Formula; Symmetry; Theory; Result
rhombohedral In3CrF6; R-3, No. 148; r2SCAN+U; "density-of-states mass of conduction electrons 0.79 m0; conduction band effective density of states N_c at 300 K 1.8e+19 cm^-3; energy separation to the next conduction band of the same spin 0.00 eV; energy offset to the CBM of the other spin channel 0.49 eV; effective mass (holes) 0.79 m0; hole density-of-states effective mass 2.3 m0"
tetragonal BaCu2Sb3; I4/mmm, No. 139; r2SCAN+rVV10; "electron occupation of the 5p subshell per antimony atom 3.8; barycentre of the filled part of the Sb 5p band referenced to the Fermi energy -3.24 eV"
Rb2Na3IO6; C2/m; r2SCAN meta-GGA; "magnitude of the I quadrupole coupling constant 59.4 MHz; highest I NQR frequency 17.7 MHz"
MnTeF2; R-3m; r2SCAN+U+rVV10; "shortest Mn–F distance 2.11 Å; Te–Te nearest-neighbor distance 3.23 Å"
monoclinic Ba6NSe2I3; C2/m, No. 12; r2SCAN+rVV10; "shortest Ba–N distance 2.82 Å; shortest Ba–Se distance 3.21 Å; shortest Ba–I distance 3.50 Å"
Sr2Mn2O4Se; Pnma; r2SCAN meta-GGA; calculated energy gap 1.53 eV
trigonal Cs3Ca2SnCl9; P-3m1, No. 164; r2SCAN+rVV10; "electric field gradient (EFG) V_zz at calcium nuclei 0.056 ×10²¹ V/m²; Ca-site field-gradient asymmetry parameter 0.00; magnitude of the Ca quadrupole coupling constant 0.056 MHz; highest Ca NQR frequency 0.012 MHz; electric field gradient (EFG) V_zz at tin nuclei -0.20 ×10²¹ V/m²; Sn-site field-gradient asymmetry parameter 0.00"
C10H11BrO2; P21; HSE06 hybrid DFT; calculated energy gap 4.13 eV
ScZr2Ga; P4/mmm; r2SCAN meta-GGA; calculated energy gap 0.00 eV
trigonal Cs2LiRhH6; P-3m1, No. 164; HSE06 hybrid DFT; calculated energy gap 4.63 eV
monoclinic Hf4CoNiAs2; Pm, No. 6; r2SCAN meta-GGA; resistivity × MFP, worst axis 34.4 ×10⁻¹⁶ Ω m²
Tl3VCl6; P21/c; HSE06 hybrid DFT; calculated energy gap 2.57 eV
orthorhombic CsZnNpSe3; Cmcm, No. 63; r2SCAN+rVV10; "hole effective mass along the a axis 0.30 m0; effective hole mass parallel to b 29 m0; m*_h,∥c 30 m0"
monoclinic CaNp(PO4)2; C2, No. 5; r2SCAN meta-GGA; "electron effective mass m_e* along the a direction 13 m0; electron effective mass m_e* along the b direction 29 m0"
monoclinic Na3AlTe3; P21/c, No. 14; HSE06 hybrid DFT; "calculated minimum direct band gap 2.99 eV; calculated E_gap with SO coupling 2.76 eV; calculated direct gap E_g,dir with spin-orbit coupling included 2.89 eV"
monoclinic HfRhP; P21/m, No. 11; r2SCAN meta-GGA; "intraband plasma frequency 2.27 eV; √⟨v_F²⟩ 3.35 ×10⁵ m/s; resistivity–mean free path product (ρλ) 34.5 ×10⁻¹⁶ Ω m²; min. plasma freq. 1.64 eV; largest intraband plasma frequency 3.09 eV; resistivity × MFP along the best axis 20.2 ×10⁻¹⁶ Ω m²"